Crystal; Symmetry; Case; Method; Result; experiment
Ba4SrO5; I4/m; -; DFT-PBEsol; "lowest optical phonon at the zone centre (negative if imaginary) 52.14 cm⁻¹; mean electronic relative permittivity 4.226; long-wavelength refractive index (mean over directions) 2.056; birefringence (extraordinary less ordinary index) 0.004"; -
GaN; R3m; -; DFT-PBEsol; "lowest optical phonon at the zone centre (negative if imaginary) 87.02 cm⁻¹; mean lattice thermal conductivity at 300 K 157.5 W/(m K); lattice thermal conductivity across the c axis at 300 K 170.5 W/(m K); mean lattice thermal conductivity at 300 K with a single isotope of each element 209.6 W/(m K)"; "GaN (P63mc): thermal conductivity 2 W/(cm K) (single crystal, 1e+18 carriers per cm³, in the basal plane, 298 K, n-type, laser flash); GaN (phase not stated): thermal conductivity 2.1 W/(cm K) (298 K, high-quality single crystal)"
monoclinic Na₂Ga₂OSe₃; C2; [010] axis strained by +1%, remaining dimensions unchanged; DFT-PBEsol; "lowest optical phonon at the zone centre (negative if imaginary) 57.10 cm⁻¹; mean electronic relative permittivity 5.326; long-wavelength refractive index (mean over directions) 2.308"; -
delafossite copper gallium oxide; -; -; PET-OMat-S (machine-learned potential); lowest optical phonon at the zone centre (negative if imaginary) 122.6 cm⁻¹; -